Calculated properties

Formula  Space group  System  Functional  Remark  Formation energy [eV]
monoclinic ZnTiNb2O8  P2, #3  neutral Ti-on-Nb antisite defect (Ti_Nb) (6-fold site), pure-element reservoirs, 24-atom supercell  r2SCAN  -  1.3
rhombohedral YLuSc2O6  R3, #146  neutral Y self-interstitial (Y_i), pure-element reservoirs, 40-atom supercell  PBEsol  -  4.5
trigonal Ti3TaSn2  P-3m1, #164  neutral Sn-on-Ta antisite defect (Sn_Ta), pure-element reservoirs, 54-atom supercell  optB88-vdW  doubtful: it includes the strain energy of another functional's geometry  1.1
rhombohedral WCr7  R-3m, #166  neutral Cr vacancy (V_Cr) (next to 7 Cr and 1 W), 32-atom cell, Cr-rich growth conditions  PBEsol  doubtful: the cells may be in different spin or electronic states, so their differences needn't come from the stated change  2.9
hexagonal Nb2Mo3N5  P-6m2, #187  neutral Mo vacancy (V_Mo) (site 1 of 2), pure-element reservoirs, 40-atom supercell  PET-OMAD-S (machine-learned potential)  -  -0.1
trigonal SnGeSi4  P3m1, #156  neutral Si-on-Sn antisite defect (Si_Sn) (next to 3 Ge and 1 Si), pure-element reservoirs, 36-atom supercell  r2SCAN  -  -0.6
monoclinic Sn3Ge2  Cm, #8  neutral Sn vacancy (V_Sn) (site 1 of 6), 30-atom cell, Ge-rich growth conditions  r2SCAN+SOC  doubtful: it includes the strain energy of another functional's geometry  1.9
SrPtAl6  P4/mmm  neutral H interstitial, 32-atom cell, from the pure elements  SevenNet-l3i5 (machine-learned potential)  -  0.2
monoclinic KMgAgS2  P2/c, #13  neutral S vacancy (V_S), pure-element reservoirs, 40-atom supercell  PBEsol  -  2.7
hexagonal BaIr  P63/mmc, #194  neutral Ir vacancy (V_Ir) (site 1 of 2), 32-atom cell, Ir-rich growth conditions  r2SCAN  -  1.4
In4AlAs5  Cm  neutral Li interstitial, 30-atom cell, from the pure elements  PET-OMat-S (machine-learned potential)  doubtful: the cell, or its vacuum, may be too small for this result  -0.7
rhombohedral La2FeZnO6  R-3, #148  neutral Fe-on-La antisite defect (Fe_La), pure-element reservoirs, 40-atom supercell  r2SCAN+rVV10  doubtful: the cells may differ in a second way, such as a distortion that only some of them made, so their differences needn't come from the stated change  7.4